DFT results

Within GGA-PBEsol, InAl$_{4}$Sb$_{5}$ (I$\bar{4}$m2) (ε$_{biax}$ = -1.6% in the (001) plane) is found to have a lowest zone-centre optic mode frequency (negative when imaginary) of 37.50 cm-1.
Within r2SCAN meta-GGA, In$_{4}$P$_{3}$Sb (Amm2) is found to have a distance from indium to the furthest atom in its first coordination sphere of 2.759 Å.
Within r2SCAN meta-GGA, zirconium disulphide (Fd$\bar{3}$m) is found to have a lowest zone-centre optic mode frequency (negative when imaginary) of 59.57 cm-1.
TiCuAl$_{2}$ (P4/mmm) was studied in PET-OMAD-S (machine-learned potential), where its B$_{0}$ equals 114 GPa.
Mn$_{3}$Cu (Pm$\bar{3}$m) (in the unit cell of Mn$_{3}$Pt) was studied in HSE06 hybrid DFT, where its calculated band gap E$_{g}$ equals 0.0 eV.
Within DFT-LDA, Nb$_{3}$CN$_{2}$ (I4/mmm) is found to have a calculated band gap E$_{g}$ of 0.0 eV.
Within PBEsol+DMFT, Co3PtAl4 (R3) is found to have a largest paramagnetic-state d-shell local moment at long times of 0.317 Bohr magnetons, a largest equal-time local magnetic moment of any d shell of 1.374 Bohr magnetons and a quasiparticle mass enhancement factor m*/m$_{b}$ of 1.544.
LiS$_{8}$ (C2) was studied in r2SCAN meta-GGA, where its mean first-shell distance ⟨R⟩ for the S site equals 1.905 Å.
Sn$_{5}$Se$_{3}$Te$_{2}$ (C2/m) was studied in GAM (remark: doubtful: it includes the strain energy of another functional's geometry), where its formation energy from the elements equals -0.2 eV per atom.
Rb4MgP2 (R-3m) was studied in SevenNet-0 (machine-learned potential), where its formation energy from the elements equals -0.3 eV per atom.
Zn2CdO3 (Immm) was studied in HSE06 hybrid DFT, where its calculated direct band gap equals 2.485 eV.
Ta$_{4}$AuIn$_{3}$ (P4/mmm) was studied in optB88-vdW, where its V/N equals 19 Å³/atom.